DFT results

formula  case  functional  remark  Bader charge of Cd (at the transition state of migration) [e]  net spin moment (at the transition state of migration) [μB]  distance from Cd to its nearest atom (at the transition state of migration) [Å]  strain energy of the glass (at the transition state of migration) [eV]
extra Cd atom in organosilicate glass (SiCOH) with CH2 as a quarter of its bridges  0 charge state, average over supercells  r²SCAN  the glass is a bond-switching model; a saddle is unconfirmed  0.12  0  2.53  0.49